Calculated properties

r2SCAN+rVV10 run on pristine (-111) facet of m-ZrO2, surface Zr atom (bonded to 6 O, and to Si of the adsorbate; 0.9 Å below the adsorbate-free surface's top heavy atom) beside reacted Si2H6 (split into SiH3 (on O) and SiH3 (on Zr)), adsorbed at a surface density of 0.75 × 10¹⁴ per cm² (remark: other products may be lower) finished: shortest Zr–O bond = 2.12 Å, longest Zr–O bond = 2.30 Å, d(Zr–Si_ads) = 2.85 Å